DFT results

Calculations on Cd<sub>2</sub>HgTe<sub>3</sub> (cadmium mercury telluride) (I4/mmm) with HSE06 yield a density of states within about 0.2 eV of the Fermi level of 0.344 states/eV per atom.

With GGA-PBEsol, we obtain for intermetallic ZrPt<sub>5</sub>Ag<sub>2</sub> (I4/mmm) a formation energy of -0.51 eV/atom.

With WC, we obtain for Ti<sub>3</sub>NiS<sub>6</sub> (titanium nickel sulfide) (R-3) a density of states within about 0.2 eV of the Fermi level of 0.361 states/eV per atom.

Calculations on intermetallic ReIr<sub>8</sub> (I4/mmm) with r²SCAN yield an elastic constant C33 of 638.8 GPa, an elastic constant C44 of 285.9 GPa, a Poisson's ratio (Hill average) of 0.236, a longitudinal speed of sound in a polycrystal of 5.603 km/s, a transverse speed of sound in a polycrystal of 3.292 km/s and an elastic Debye temperature of 448.3 K.

With r2SCAN+D4, we obtain for RbMg4Bi3 (P4/mmm) a lowest optical phonon at the zone centre (negative if imaginary) of 43.47 cm⁻¹.

With TM, we obtain for intermetallic Hf<sub>3</sub>AuCu<sub>2</sub>Zn<sub>3</sub> (P-62m) a density of states within about 0.2 eV of the Fermi level of 0.629 states/eV per atom.

Calculations on Cu<sub>2</sub>N<sub>2</sub>C<sub>2</sub>SO (Pm) with rev-vdW-DF2 yield a mean distance from the Cu site to its 2 nearest neighbours of 1.876 Å.

Calculations on CsLi2I3 (P-4m2) with GGA-PBEsol yield a volume of 36.3 Å³/atom.

With r²SCAN, we obtain for intermetallic TaCu<sub>6</sub>Al<sub>5</sub> (Cmmm) a volume of 13.4 Å³/atom.

With MACE-MPA-0 (machine-learned potential), we obtain for MnZn<sub>2</sub>InN (manganese zinc indium nitride) (P4/mmm) a bulk modulus of 87 GPa.

Calculations on Hf<sub>2</sub>CN<sub>4</sub> (P-3m1) (+3% (0001) biaxial strain) with SCAN+rVV10 yield a mean electron effective mass of 0.95 m_e.

Calculations on intermetallic Cr<sub>4</sub>FeAl<sub>5</sub> (P4/mmm) with MACE-MPA-0 (machine-learned potential) yield a shear modulus (Hill average) of 60.47 GPa, a Young's modulus (Hill average) of 153.2 GPa, an elastic constant C11 of 138.7 GPa, an elastic constant C12 of 85.76 GPa, an elastic constant C13 of 96.84 GPa and an elastic constant C33 of 152.6 GPa.